When Si: silicon with 3 C, 1 O and 1 H added, in charge state −1, structure bbe128 is calculated with PBEsol, the E − E_start is -2.66 eV.